r2SCAN on HSE06 geometries predicts that F on C's site next to interstitial O in 4H-SiC (P63mc) (4H polytype, charge 0, spin 1/2, on the quasi-cubic site of C, about Cs symmetry, nucleus: Si with 4 C at 1.88 to 1.92 Å, 2.85 Å from the atom with the most spin, mean of 2 alike) (remark: probably depends on the cell's size; the isotropic part lacks core polarization) has an isotropic ²⁹Si hyperfine coupling a of -32.2 MHz and an axial ²⁹Si hyperfine coupling b (A∥ = a + 2b) of -2.75 MHz.
r2SCAN on HSE06 geometries predicts that a C-vacancy complex (C_Si–V_Si) in diamond cubic elemental silicon (charge -1, spin 1/2, about Cs symmetry, nucleus: Si with 4 Si at 2.35 to 2.36 Å, 5.88 Å from the atom with the most spin) (remark: the isotropic part lacks core polarization) has an isotropic ²⁹Si hyperfine coupling a of -14.2 MHz and an axial ²⁹Si hyperfine coupling b (A∥ = a + 2b) of -1.92 MHz.
DD-PBE0 on HSE06 geometries gives O on N's site next to a vacancy of N in beta-Si3N4 (P63/m) (charge +1, spin 1/2, on the N site with 3 Si at a mean 1.73 Å and the N site with 3 Si at a mean 1.74 Å, about Cs symmetry, nucleus: Si with 2 N at 1.76 Å, with the most spin) (remark: this charge is never the stable one; the isotropic part lacks core polarization) an isotropic ²⁹Si hyperfine coupling a of 64.5 MHz and an axial ²⁹Si hyperfine coupling b (A∥ = a + 2b) of -31.8 MHz.
DD-PBE0 on HSE06 geometries gives B incorporated on the Si sublattice (B_Si) in Si₂N₂O (disilicon dinitride oxide) (Cmc2₁) (charge +1, spin 1, about C1 symmetry, nucleus: Si with 1 O at 1.61 Å and 3 N at 1.70 to 1.82 Å, 3.4 Å from the atom with the most spin, mean of 2 alike) (remark: the isotropic part lacks core polarization) an isotropic ²⁹Si hyperfine coupling a of 14.1 MHz and an axial ²⁹Si hyperfine coupling b (A∥ = a + 2b) of -0.27 MHz.
r2SCAN on HSE06 geometries gives the As-B pair (As_Si–B_Si) in alpha-quartz silicon dioxide (P3₂21) (charge +1, spin 1/2, about C1 symmetry, nucleus: Si with 4 O at 1.60 to 1.65 Å, 3.32 Å from the atom with the most spin) (remark: HSE06, which gave the structure, may spread the hole too far; the isotropic part lacks core polarization) an isotropic ²⁹Si hyperfine coupling a of 13.9 MHz and an axial ²⁹Si hyperfine coupling b (A∥ = a + 2b) of -0.52 MHz.